Simulation summary

- ordered InP0.5Sb0.5 (R-3m, no. 166): DFT-PBEsol formation energy -0.02 eV per atom
- ordered ZnSe0.5Te0.5 (Pm, no. 6): DFT-PBEsol formation energy -0.52 eV per atom